formula & system & method & remark & binding energy (positive if bound) relative to 2 free H atoms (charge +1 before and after) [eV] & binding energy (positive if bound) relative to 2 free H atoms (charge 0 before and after) [eV] & binding energy (positive if bound) relative to 2 free H atoms (Fermi level at mid-gap of amorphous HfO2) [eV] & binding energy (positive if bound) relative to 2 free H atoms (Fermi level at the CBM of amorphous HfO2) [eV] \\
\hline
an O vacancy with added 2 H near the interface of amorphous HfO2 on amorphous SiO2 & 0.8 Å into the amorphous SiO2 from interface 1 & HSE06 & one site in one model; not checked against measurements & 3.90 & 4.01 & 4.50 & 4.01 \\